Simulation summary

## rock salt GaN with Zn on 12.5% of the cation sites and Zr on 12.5% of the cation sites, stress-free, one quasi-random Ga36Zn6Zr6N48 cell
HSE06 on r2SCAN+rVV10 geometries results
remark: this method missed its lab check
computed band gap (counting any defect levels): 2.35 eV

## wurtzite-type Zn₀.₆₇Mg₀.₃₃O substituted with lithium on 8.33% of the cation sites and compensating oxygen vacancies on 4.17% of the oxygen sites, fully relaxed Zn₂₈Mg₁₆Li₄O₄₆ supercell, one special quasi-random structure
hybrid DFT (HSE06) results
remark: this method missed its lab check
computed band gap (counting any defect levels): 3.26 eV

## (La, N) co-substituted perovskite SrHfO₃ (1 La on Sr sites and 1 N on O sites per 8 formula units), lowest-energy configuration found, zero stress, space group Pm
DD-PBE0 on r2SCAN+rVV10 geometries results
remark: not checked against measurements
computed band gap: 5.06 eV

## Mg and W co-doped wurtzite AlN (6.25% and 2.08% of cation sites, respectively), fully relaxed Al₄₄Mg₃WN₄₈ supercell, one special quasi-random structure
hybrid DFT (HSE06) results
remark: this method missed its lab check
computed band gap (counting any defect levels): 3.07 eV